DFT results

FePd15Se32 (P-1) by r2SCAN (remark: the magnetic order is undecided) => magnetic moment per atom 0.04 μ_B/atom
CuHg2GaS4 (102) (No. 82) by HSE06, as a correction to r²SCAN+rVV10 => ionization energy (HSE06) 5.99 eV, E_vac − E_CBM (HSE06, most stable face) 4.97 eV